formula  symmetry  method  remark  result  measured
orthorhombic CrFeCo2B2  Fmm2, #42  DFT (PBE)  -  maximum local magnetic moment 1.18 Bohr magnetons; μ_0M_s 0.87 T; absolute spin polarisation at the Fermi level 26 %; E(lowest non-FM order) − E(FM) 18 meV per magnetic atom  -
YbNi2Si2  I4/mmm  r2SCAN meta-GGA  the magnetic order is undecided  maximum local magnetic moment 0.32 Bohr magnetons; μ_0M_s 0.00 T; absolute spin polarisation at the Fermi level 0.0 %; E(lowest non-FM order) − E(FM) -1 meV per magnetic atom  -
cubic Laves phase SrRh2  -  r2SCAN meta-GGA  -  maximum local magnetic moment 0.29 Bohr magnetons; μ_0M_s 0.11 T; absolute spin polarisation at the Fermi level 35 %; E(lowest non-FM order) − E(FM) 9 meV per magnetic atom  -
orthorhombic Mg2IrB2  Immm, #71  r2SCAN meta-GGA  the magnetic order is undecided  maximum local magnetic moment 0.23 Bohr magnetons; μ_0M_s 0.06 T; absolute spin polarisation at the Fermi level 28 %; E(lowest non-FM order) − E(FM) 1 meV per magnetic atom  -
trigonal BiMnTe2I  P3m1, #156  r2SCAN+rVV10  -  maximum local magnetic moment 4.52 Bohr magnetons; μ_0M_s 0.00 T; E(lowest non-FM order) − E(FM) -2 meV per magnetic atom  -
monoclinic chromium sesquisulfide  C2/m, #12  r2SCAN meta-GGA  -  maximum local magnetic moment 2.80 Bohr magnetons; μ_0M_s 0.00 T; E(lowest non-FM order) − E(FM) -20.4 meV per magnetic atom  Cr2S3 (β, R-3): ordered moment 1.72 μB (for Cr, 4.2 K, Cr I site)
LiNi2FeO6  R3  r2SCAN+U  -  maximum local magnetic moment 3.84 Bohr magnetons; μ_0M_s 0.64 T; E(lowest non-FM order) − E(FM) 7 meV per magnetic atom  -
LiCrF6  R-3  r2SCAN+U  the magnetic order is undecided  maximum local magnetic moment 0.87 Bohr magnetons; μ_0M_s 0.13 T; E(lowest non-FM order) − E(FM) 1 meV per magnetic atom  -
tetragonal CeRuSi  P4/nmm, #129  r2SCAN meta-GGA  the magnetic order is undecided  maximum local magnetic moment 0.97 Bohr magnetons; μ_0M_s 0.24 T; absolute spin polarisation at the Fermi level 23 %; E(lowest non-FM order) − E(FM) 2 meV per magnetic atom  -
trigonal LiMnTe2  P3m1, #156  r2SCAN meta-GGA  the magnetic order is undecided  maximum local magnetic moment 4.20 Bohr magnetons; μ_0M_s 0.39 T; absolute spin polarisation at the Fermi level 48 %; E(lowest non-FM order) − E(FM) 1 meV per magnetic atom  -
cubic Rh3InN  Pm-3m, #221  r2SCAN meta-GGA  the magnetic order is undecided  maximum local magnetic moment 0.16 Bohr magnetons; μ_0M_s 0.11 T; absolute spin polarisation at the Fermi level 3 %; E(lowest non-FM order) − E(FM) 2.2 meV per magnetic atom  -
Mn2SnSeS3  Amm2  r2SCAN+rVV10  -  maximum local magnetic moment 4.30 Bohr magnetons; μ_0M_s 0.00 T; E(lowest non-FM order) − E(FM) -93 meV per magnetic atom  -
tetragonal La5ThIn2  P4/mmm, #123  r2SCAN meta-GGA  the magnetic order is undecided  maximum local magnetic moment 0.10 Bohr magnetons; μ_0M_s 0.03 T; absolute spin polarisation at the Fermi level 0.0 %; E(lowest non-FM order) − E(FM) 0.0 meV per magnetic atom  -
tetragonal Y5In3  I4/mcm, #140  r2SCAN meta-GGA  -  maximum local magnetic moment 0.13 Bohr magnetons; μ_0M_s 0.06 T; absolute spin polarisation at the Fermi level 53 %; E(lowest non-FM order) − E(FM) 5 meV per magnetic atom  -
tetragonal Li2ScAl  I4/mmm, #139  r2SCAN meta-GGA  -  maximum local magnetic moment 0.20 Bohr magnetons; μ_0M_s 0.07 T; absolute spin polarisation at the Fermi level 21 %; E(lowest non-FM order) − E(FM) 6 meV per magnetic atom  -
LuZr2N  P3m1  r2SCAN+rVV10  -  maximum local magnetic moment 0.23 Bohr magnetons; μ_0M_s 0.04 T; absolute spin polarisation at the Fermi level 70 %; E(lowest non-FM order) − E(FM) 5 meV per magnetic atom  -
NbRu  P4/mmm  r2SCAN meta-GGA  the magnetic order is undecided  maximum local magnetic moment 0.36 Bohr magnetons; μ_0M_s 0.15 T; absolute spin polarisation at the Fermi level 35 %; E(lowest non-FM order) − E(FM) 6 meV per magnetic atom  -
cubic TiFeCo2  Fm-3m, #225  r2SCAN meta-GGA  -  maximum local magnetic moment 3.17 Bohr magnetons; μ_0M_s 1.35 T; absolute spin polarisation at the Fermi level 56 %; E(lowest non-FM order) − E(FM) 168 meV per magnetic atom  -
rhombohedral Tc4Fe2AlGe  R-3m, #166  DFT (PBE)  -  maximum local magnetic moment 2.28 Bohr magnetons; μ_0M_s 0.00 T; absolute spin polarisation at the Fermi level 0.0 %; E(lowest non-FM order) − E(FM) -24 meV per magnetic atom  -
tetragonal MnGeS2  P4/mmm, #123  r2SCAN+rVV10  -  maximum local magnetic moment 4.32 Bohr magnetons; μ_0M_s 0.00 T; absolute spin polarisation at the Fermi level 0.0 %; E(lowest non-FM order) − E(FM) -105 meV per magnetic atom  -
NpRh3  Pm-3m  r2SCAN meta-GGA  -  maximum local magnetic moment 2.74 Bohr magnetons; μ_0M_s 0.00 T; absolute spin polarisation at the Fermi level 0.0 %; E(lowest non-FM order) − E(FM) -174 meV per magnetic atom  -
anti-Th3P4-type Y4Sb3  -  r2SCAN meta-GGA  -  maximum local magnetic moment 0.31 Bohr magnetons; μ_0M_s 0.16 T; absolute spin polarisation at the Fermi level 27 %; E(lowest non-FM order) − E(FM) 12 meV per magnetic atom  -
tetragonal Ti3SnH2  P4_2/mmc, #131  r2SCAN meta-GGA  the magnetic order is undecided  maximum local magnetic moment 0.22 Bohr magnetons; μ_0M_s 0.20 T; absolute spin polarisation at the Fermi level 21 %; E(lowest non-FM order) − E(FM) 4 meV per magnetic atom  -
rhombohedral lithium hexafluoroferrate(III)  R3, #146  PBE+U  -  maximum local magnetic moment 4.00 Bohr magnetons; μ_0M_s 0.00 T; E(lowest non-FM order) − E(FM) -1 meV per magnetic atom  -
CaMoB4  Cmmm  r2SCAN meta-GGA  the magnetic order is undecided  maximum local magnetic moment 0.17 Bohr magnetons; μ_0M_s 0.00 T; absolute spin polarisation at the Fermi level 0.0 %; E(lowest non-FM order) − E(FM) -2.2 meV per magnetic atom  -
tetragonal dicalcium nitride  I4_1/amd, #141  r2SCAN meta-GGA  -  maximum local magnetic moment 0.13 Bohr magnetons; μ_0M_s 0.14 T; absolute spin polarisation at the Fermi level 50 %  -
tetragonal NdCo2Ru2B4  P-4, #81  r2SCAN+rVV10  4f moments left out  maximum local magnetic moment 0.81 Bohr magnetons; μ_0M_s 0.00 T; absolute spin polarisation at the Fermi level 0.0 %; E(lowest non-FM order) − E(FM) -7 meV per magnetic atom  -
Li3CrO3F  P2/m  r2SCAN+U  -  maximum local magnetic moment 1.67 Bohr magnetons; μ_0M_s 0.00 T; E(lowest non-FM order) − E(FM) -12 meV per magnetic atom  -
monoclinic InCr3S6  C2/m, #12  r2SCAN+rVV10  -  maximum local magnetic moment 2.79 Bohr magnetons; μ_0M_s 0.00 T; E(lowest non-FM order) − E(FM) -4.5 meV per magnetic atom  -
rhombohedral scandium monochloride  R-3m, #166  r2SCAN+rVV10  the magnetic order is undecided  maximum local magnetic moment 0.39 Bohr magnetons; μ_0M_s 0.22 T; absolute spin polarisation at the Fermi level 76 %; E(lowest non-FM order) − E(FM) 0.0 meV per magnetic atom  -
tetragonal Lu4YNiCu2  P4/mmm, #123  r2SCAN meta-GGA  the magnetic order is undecided  maximum local magnetic moment 0.20 Bohr magnetons; μ_0M_s 0.04 T; absolute spin polarisation at the Fermi level 9 %; E(lowest non-FM order) − E(FM) 4 meV per magnetic atom  -
tetragonal Nb2FeB2  P4/mbm, #127  r2SCAN meta-GGA  -  maximum local magnetic moment 2.34 Bohr magnetons; μ_0M_s 0.00 T; absolute spin polarisation at the Fermi level 0.0 %; E(lowest non-FM order) − E(FM) -50 meV per magnetic atom  -